Simulation summary

crystal, space group, method, splitting of the top two valence bands [eV]
Ag3PS3, "C2/c, No. 15", DFT-r2SCAN, 0.08
ErNd2Cs3Se6, "C2/m, No. 12", r²SCAN+rVV10, 0.00
ThMgN2, "Pnma, No. 62", DFT-r2SCAN, 0.00
BiNaKRb, "P63mc, No. 186", r²SCAN+rVV10, 0.00
ThAuNaSe3, "Cmcm, No. 63", r²SCAN+rVV10, 0.10
Ca6N2Se3, "R-3c, No. 167", DFT-r2SCAN, 0.44
PrLuO3, Pnma, DFT-r2SCAN, 0.00
AlBiO3, "P4mm, No. 99", DFT-r2SCAN, 1.53